DFT results

compound & symmetry & theory & remark & energy relative to the composition-weighted average of TeP2O6F2 and TeP2O6Cl2 in their P-3 forms [meV/atom] \\
\hline
Cl1 F1 O6 P2 Te1 & P3 & LDA & doubtful: it includes the strain energy of another functional's geometry & 1.120 \\